Q: What does r²SCAN give for F on O's site next to F on O's site in alpha-quartz SiO2 (P3221) (charge 0) (remark: such values missed their lab check)?
A: The initial-state O 1s binding-energy shift from the perfect crystal (mean over 2 atoms 2.2 Å from the defect's centre) is 0.03 eV, the initial-state O 1s binding-energy shift from the perfect crystal (mean over 2 atoms 3.4 Å from the defect's centre, the lower in value of 2 sorts there) is -0.06 eV, the initial-state O 1s binding-energy shift from the perfect crystal (one atom 3.4 Å from the defect's centre, the higher in value of 2 sorts there) is 0.18 eV, the initial-state O 1s binding-energy shift from the perfect crystal (one atom 3.6 Å from the defect's centre) is 0.01 eV, the initial-state O 1s binding-energy shift from the perfect crystal (one atom 3.8 Å from the defect's centre) is 0.14 eV and the initial-state O 1s binding-energy shift from the perfect crystal (one atom 3.9 Å from the defect's centre, the lower in value of 2 sorts there) is -0.07 eV.

Q: What does r²SCAN give for a S_O-N_i pair in m-HfO2 (defect charge -3, O site with CN = 3, host d(O–Hf) = 2.04–2.14 Å) (remark: such values missed their lab check)?
A: The initial-state O 1s binding-energy shift from the perfect crystal (one atom 2.2 Å from the defect's centre) is -0.70 eV, the initial-state O 1s binding-energy shift from the perfect crystal (one atom 2.6 Å from the defect's centre, the lower in value of 2 sorts there) is -1.40 eV, the initial-state O 1s binding-energy shift from the perfect crystal (one atom 2.6 Å from the defect's centre, the higher in value of 2 sorts there) is -0.55 eV, the initial-state O 1s binding-energy shift from the perfect crystal (one atom 2.7 Å from the defect's centre) is -0.54 eV, the initial-state O 1s binding-energy shift from the perfect crystal (one atom 3.9 Å from the defect's centre) is -0.71 eV and the initial-state O 1s binding-energy shift from the perfect crystal (one atom 4.0 Å from the defect's centre) is -0.79 eV.

Task: estimate the r²SCAN result for a C_Al-F_O pair in α-Al2O3 (R-3c, rhombohedral) (in the q = +2 charge state) (remark: such values missed their lab check).
Answer: initial-state O 1s binding-energy shift from the perfect crystal (one atom 3.5 Å from the defect's centre, the higher in value of 2 sorts there) 0.49 eV, initial-state O 1s binding-energy shift from the perfect crystal (one atom 3.6 Å from the defect's centre, the 3rd highest in value of 3 sorts there) 0.64 eV, initial-state O 1s binding-energy shift from the perfect crystal (one atom 3.6 Å from the defect's centre, the 2nd highest in value of 3 sorts there) 0.75 eV, initial-state O 1s binding-energy shift from the perfect crystal (one atom 3.6 Å from the defect's centre, the highest in value of 3 sorts there) 1.11 eV and initial-state O 1s binding-energy shift from the perfect crystal (one atom 4.0 Å from the defect's centre) 0.56 eV

Q: What does r²SCAN give for a Si_Zr-V_O pair in baddeleyite (ZrO2) (charge state +2, at two O sites coordinated by 4 Zr at 2.15–2.27 Å and 3 Zr at 2.05–2.16 Å, respectively) (remark: such values missed their lab check)?
A: The initial-state O 1s binding-energy shift from the perfect crystal (one atom 0.4 Å from the defect's centre) is 0.93 eV, the initial-state O 1s binding-energy shift from the perfect crystal (one atom 2.3 Å from the defect's centre) is 0.61 eV, the initial-state O 1s binding-energy shift from the perfect crystal (one atom 2.5 Å from the defect's centre) is 0.78 eV, the initial-state O 1s binding-energy shift from the perfect crystal (one atom 2.6 Å from the defect's centre) is -0.20 eV, the initial-state O 1s binding-energy shift from the perfect crystal (one atom 2.7 Å from the defect's centre) is 0.54 eV and the initial-state O 1s binding-energy shift from the perfect crystal (one atom 3.0 Å from the defect's centre) is -0.15 eV.

Q: What does r²SCAN give for Hf on In's site next to a vacancy of In in InGaZnO4 (P2/m) (Ga and Zn ordered in rows, charge -2, on the In site with 6 O at 2.15 to 2.21 Å and the In site with 6 O at 2.17 to 2.23 Å) (remark: such values missed their lab check)?
A: The initial-state O 1s binding-energy shift from the perfect crystal (mean over 2 atoms 3.6 Å from the defect's centre) is -0.51 eV, the initial-state O 1s binding-energy shift from the perfect crystal (one atom 3.8 Å from the defect's centre, the lower in value of 2 sorts there) is -1.69 eV and the initial-state O 1s binding-energy shift from the perfect crystal (one atom 3.8 Å from the defect's centre, the higher in value of 2 sorts there) is -1.46 eV.

Q: What does r²SCAN give for a F_O-Ga_Hf pair in HfZrO4 (Pc, monoclinic) (polar orthorhombic phase, alternating Hf/Zr (001) layers, charge state 0, O site coordinated by 2 Hf (2.04–2.13 Å) and 1 Zr (2.17 Å)) (remark: such values missed their lab check)?
A: The initial-state O 1s binding-energy shift from the perfect crystal (one atom 1.9 Å from the defect's centre) is 0.06 eV, the initial-state O 1s binding-energy shift from the perfect crystal (one atom 2.0 Å from the defect's centre) is 0.10 eV, the initial-state O 1s binding-energy shift from the perfect crystal (one atom 2.1 Å from the defect's centre) is 0.06 eV, the initial-state O 1s binding-energy shift from the perfect crystal (one atom 2.6 Å from the defect's centre) is -0.27 eV, the initial-state O 1s binding-energy shift from the perfect crystal (one atom 3.0 Å from the defect's centre) is 0.02 eV and the initial-state O 1s binding-energy shift from the perfect crystal (one atom 3.1 Å from the defect's centre) is 0.09 eV.

Task: estimate the r²SCAN result for C on O's site next to Si on Ga's site in beta-Ga2O3 (C2/m) (charge -1, on the O site with 4 Ga at 1.87 to 2.07 Å and the Ga site with 4 O at 1.84 to 1.87 Å) (remark: such values missed their lab check).
Answer: initial-state O 1s binding-energy shift from the perfect crystal (mean over 2 atoms 2.2 Å from the defect's centre) 0.13 eV, initial-state O 1s binding-energy shift from the perfect crystal (one atom 2.3 Å from the defect's centre) -0.02 eV, initial-state O 1s binding-energy shift from the perfect crystal (mean over 2 atoms 3.1 Å from the defect's centre, the lower in value of 2 sorts there) -0.66 eV, initial-state O 1s binding-energy shift from the perfect crystal (mean over 2 atoms 3.1 Å from the defect's centre, the higher in value of 2 sorts there) -0.60 eV, initial-state O 1s binding-energy shift from the perfect crystal (mean over 2 atoms 3.5 Å from the defect's centre, the lower in value of 2 sorts there) -0.95 eV and initial-state O 1s binding-energy shift from the perfect crystal (one atom 3.5 Å from the defect's centre, the higher in value of 2 sorts there) -0.84 eV